First-principles data

R3̄m PtCoO₂ (112̄0)/C2/c LuNbO₄ (110) stack by r2SCAN+rVV10 with HSE06 band edges (remark: this method failed a lab check: a barrier's change between two metals on one substrate) -> n-type barrier height 2.54 eV, p-type barrier height 2.66 eV
Cu (111) bonded to Hf-terminated orthorhombic perovskite-structured SrHfO₃ (010) by r2SCAN+rVV10 -> metal–substrate distance 2.19 Å
Pmmn Cu₃Ge (001)/P3̄m1 Pr₂O₂S (011̄1) junction by r2SCAN+rVV10 (remark: this method failed a lab check: work of separation) -> separation work 0.868 J/m2
I41/a CaMoO4(001) on P63mc CdSe(11-20) by r2SCAN+rVV10 -> separation work 0.508 J/m2, shortest nearest-neighbor distance across the interface 2.39 Å, interface dipole potential -0.390 eV
amorphous Sc0.6B0.4O1.5 on GaN by r2SCAN with hybrid band edges (remark: a learned potential made the glass; this method failed a lab check: barrier for electrons) -> conduction band offset (CBO, Sc₀.₆B₀.₄O₁.₅ relative to GaN) 2.87 eV
Cr (110) bonded to lithium niobate-structured LiNbO₃ (112̄0) by r2SCAN+rVV10 with HSE06 band edges -> n-type barrier height 0.817 eV
Yb on ZnSe(110) by r²SCAN -> interface energy -4.55 J/m2
In (101) bonded to HfO₂ (1̄11) (baddeleyite type) by r2SCAN+rVV10 (remark: this method failed a lab check: a work of adhesion's change between two substrates) -> ideal work of separation (W_sep) 0.580 J/m2, work of adhesion Wad (at most 2γ_metal) 0.584 J/m2, contact angle 82.5 deg
Pnnm NiSb₂ (010)/R3̄m Sb₂Te₃ (0001) junction by r2SCAN+rVV10 (remark: this method failed a lab check: work of separation) -> separation work 0.394 J/m2
Pm3̄m BaZrO₃ (110)/Fm3̄m PbF₂ (110) junction by r2SCAN+rVV10 -> separation work 1.57 J/m2, shortest nearest-neighbor distance across the interface 2.17 Å, interface dipole potential 0.422 eV
Fm-3m Pb(110) on Pnna BiTaO4(010) by r2SCAN+rVV10 (remark: this method failed a lab check: work of separation) -> separation work 0.554 J/m2
Pnma CoB (110)/Fm3̄m SnTe (100) junction by r2SCAN+rVV10 (remark: this method failed a lab check: work of separation) -> separation work 1.78 J/m2